gas-phase abstraction Ir(EtCp)(cod) + CH3 → Ir(cyclo[C(CHCH3)CHCHCHCH])(cod) + CH4, cod: 1,5-cyclooctadiene / PBE0-D3(BJ)//ωB97X-D3(BJ) (remark: the same calculation in ωB97M-V missed its lab check on activation energies) / ΔH‡(298 K) relative to separated reactants on the doublet surface 21.8 kJ mol⁻¹
Langmuir–Hinshelwood reaction between Al(CH3CH(CH2)CH3)2* and ScBr3* yielding Al(CH3CH(CH2)CH3)2Br* and ScBr2* on the Al/Sc-terminated Al3Sc(111) slab / RPBE//rev-vdW-DF2 (remark: this method puts whole depositions too far uphill) / reaction energy with each species adsorbed separately 0.90 eV
a free-standing (100) film of 6 cation layers cut from polar orthorhombic (Pca21) Hf0.5Zr0.5O2, polar axis c, Hf and Zr in alternate planes, with 3 H2O taken up on each face per 26 Å² cell / r²SCAN+rVV10 (remark: not checked against measurements; some molecules are loosely bound and turn easily; sensitive to the arrangement of H; the k-mesh can miss a band edge) / surface ionization energy at the positive end of the polarization 5.36 eV / IE of the P⁻ face 6.66 eV / electron affinity of the positive polar surface 0.74 eV / electron affinity of the negative polar surface 2.04 eV / theoretical bandgap (counting any surface states) 4.61 eV
amorphous SiO2 surface with 4.1 OH groups per nm², band of the C-H stretch of CH2 bonded to C and N (the higher in wavenumber of 2 such; one mode per cell) at the reacting site after the step O-H* + O-Hf(NEtMe)3* → (O)2Hf(NEtMe)2* + HNEtMe (earlier: Hf(NEtMe)4 binds at O-H and loses NEtMe as HNEtMe), slab model with a cell area of 1.5 nm² / PBEsol (remark: one small patch, and a learned potential made the glass; the product may have lower forms) / average length of the bonds undergoing the stretching vibration 1.105 angstrom